Within BLYP, LaPt₂Ga (space group P6₃/mmc, no. 194) is found to have an E_form of -1.04 eV atom⁻¹.